Calculated properties

According to DFT-PBEsol, Mn substituting for Mo (site 1 of 2) in δ-MoN (P63mc) (1 in 16) has an average DOS within approximately ±0.4 eV of the Fermi level of 0.425 states/eV per atom.
At the vdW-DF3-opt1 level, antiperovskite copper palladium nitride shows an average DOS within approximately ±0.4 eV of the Fermi level of 0.126 states/eV per atom.
At the hybrid DFT (HSE06) level, BePbSb2 (I-42d) shows an average DOS within approximately ±0.4 eV of the Fermi level of 0.079 states/eV per atom.
At the GAM level, a neutral Zn_i center in Sr2AgZn4Ga3 (P-4m2) (30-atom simulation cell) shows an average DOS within approximately ±0.4 eV of the Fermi level of 0.425 states/eV per atom.
At the vdW-DF3-opt1 level, a neutral Rh_Al center (site 1 of 2) in RhNiAl2 (P4/mmm) (24-atom simulation cell) (remark: doubtful: the average over energy may be far from the value at the Fermi level itself, and can even change the other way) shows an average DOS within approximately ±0.4 eV of the Fermi level of 0.508 states/eV per atom.
According to vdW-DF, Ge substituting for In in PtInF6 (C2/m) (1 in 4) has an average DOS within approximately ±0.4 eV of the Fermi level of 0.380 states/eV per atom.
According to DFT (r2SCAN), Ti5In3 (Cmmm) has an average DOS within approximately ±0.4 eV of the Fermi level of 1.128 states/eV per atom.
At the DFT-PBEsol level, a Sn_Si center in Ti3SiN2 (P63/mmc) (1/8 substitution) shows an average DOS within approximately ±0.4 eV of the Fermi level of 0.404 states/eV per atom.
According to r2SCAN+SOC, ScCu2AlGa2 (Cccm) has an average DOS within approximately ±0.4 eV of the Fermi level of 0.276 states/eV per atom.
According to DFT (LDA), a P_Te center in La5InTe4 (I4/m) (1/16 substitution) has an average DOS within approximately ±0.4 eV of the Fermi level of 0.467 states/eV per atom.
At the optB86b-vdW level, NbPd9Ag2 (P4/mmm) shows an average DOS within approximately ±0.4 eV of the Fermi level of 0.846 states/eV per atom.
At the hybrid DFT (HSE06) level, a neutral Rh-on-Zr antisite in Zr2TaRh (P4/mmm) (32-atom cell) shows an average DOS within approximately ±0.4 eV of the Fermi level of 0.625 states/eV per atom.
At the TASK level, a Zn_Pd center in VPd12 (Im-3) (1/24 substitution) shows an average DOS within approximately ±0.4 eV of the Fermi level of 1.018 states/eV per atom.
According to DFT (r2SCAN), a Mo_Ti center in B11 TiAu (P4/nmm) (1/16 substitution) has an average DOS within approximately ±0.4 eV of the Fermi level of 0.562 states/eV per atom.
According to r2SCAN+rVV10, Mn substituting for Ni in Sc3Ru2Ni (P4/mmm) (1 in 4) has an average DOS within approximately ±0.4 eV of the Fermi level of 0.465 states/eV per atom, a spin polarisation of the electronic states near the Fermi level of -4.80 %, a net spin magnetic moment per cell of 3.578 μB and a largest atomic spin magnetic moment of 3.869 μB.
According to hybrid DFT (HSE06), a Fe_Hf center (13-fold site) in Hf3Te2 (I4/mmm) (1/15 substitution) has an average DOS within approximately ±0.4 eV of the Fermi level of 0.388 states/eV per atom, a spin polarisation of the electronic states near the Fermi level of 3.33 %, a net spin magnetic moment per cell of 3.124 μB and a largest atomic spin magnetic moment of 3.277 μB.
At the r2SCAN+SOC level, a neutral C_i center in La2ScPt4Ga3 (P-4m2) (30-atom simulation cell) shows an average DOS within approximately ±0.4 eV of the Fermi level of 0.552 states/eV per atom.
According to DFT (r2SCAN), an Al_Ga center in Sc5Ga2Te (Fmmm) (1/8 substitution) has an average DOS within approximately ±0.4 eV of the Fermi level of 1.063 states/eV per atom.
At the DFT (LDA) level, Hg substituting for Mg in MgLa2Cu4Si3 (P-4m2) (1 in 4) shows an average DOS within approximately ±0.4 eV of the Fermi level of 0.428 states/eV per atom.
At the hybrid DFT (HSE06) level, YHfNi (P4/nmm) shows an average DOS within approximately ±0.4 eV of the Fermi level of 0.733 states/eV per atom.
At the r2SCAN+SOC level, a N_C center (site 6 of 8) in W3Si5C8 (Pm) (1/16 substitution) (remark: doubtful: the cells may differ in a second way, such as a distortion that only some of them made, so their differences needn't come from the stated change) shows an average DOS within approximately ±0.4 eV of the Fermi level of 0.254 states/eV per atom.
According to DFT (r2SCAN), a neutral Mo-on-Nb antisite in NbW4Mo5 (P4/mmm) (40-atom cell) has an average DOS within approximately ±0.4 eV of the Fermi level of 0.496 states/eV per atom.
At the DFT (r2SCAN) level, a neutral Al_Y center in YPdGa2Al4 (P4/mmm) (32-atom simulation cell) shows an average DOS within approximately ±0.4 eV of the Fermi level of 0.258 states/eV per atom.
At the DFT-PBEsol level, scandium monotelluride (ScTe) (P63/mmc) shows an average DOS within approximately ±0.4 eV of the Fermi level of 0.624 states/eV per atom.